tetragonal CaSnSe₂ [P4/mmm]
functional: PET-MAD-S 1.6 (machine-learned potential)
remark: without LO-TO splitting
highest Γ-point phonon frequency: 175 cm-1

A15 V₃Au [Pm3̄n], (001) biaxial strain, ε = +2.4%
functional: PBEsol
energy relative to the unstrained structure: 19.53 meV atom⁻¹
average in-plane stress (tensile positive): 9.067 GPa

cubic Ba₂SnMnO₆ [Fm3̄m]
functional: r2SCAN
remark: not the ground state
magnetic moment: 0.30 μB per atom

Be2Hg2ZnS5 [I-4m2]
functional: r2SCAN
volume per atom: 19.6 A^3/atom

tetragonal SrMgZnGa₂ [I4̄m2]
functional: r2SCAN
wavenumber of the lowest-lying optical phonon at the Brillouin zone centre (negative if imaginary): 95.06 cm-1

tetragonal Fe₂RuZn₃ [P4/mmm]
functional: HSEsol
remark: doubtful: the cell isn't fully relaxed
magnetic moment: 1.08 μB per atom

monoclinic PbGeSTe [Cm]
functional: PBEsol
ΔEf: -0.29 eV per atom

monoclinic Hg₆Se₅S [C2]
functional: rVV10
maximum zone-centre vibrational frequency of the computational cell: 287.8 cm-1
alloy formation enthalpy from the P3221 parent compounds HgSe and HgS: 2.480 meV atom⁻¹

orthorhombic TaV₃CN [Imm2]
functional: PBEsol
isotropic aggregate VP: 6.577 km/s
polycrystalline transverse sound velocity: 3.536 km/s
elastic Debye temperature θD: 519.6 K

tetragonal Sc₃AlN₄ [I4/mmm]
functional: HSE06
theoretical min. direct gap: 1.404 eV

trigonal Hg₂Cd₄SeTe₅ [P3m1]
functional: PBEsol
volume per atom: 33.3 A^3/atom

M'-LuTaO4 [P2/c], on the lattice of InTaO4
functional: PBEsol
theoretical E_gap: 4.21 eV